AcBrCl2 (space group Pm)
functional: r2SCAN+rVV10
electron effective mass m*: 0.81 m₀

TaFe4 (space group I4/m)
functional: r2SCAN meta-GGA
average Ta Bader charge: 0.81 e
average Fe Bader charge: -0.20 e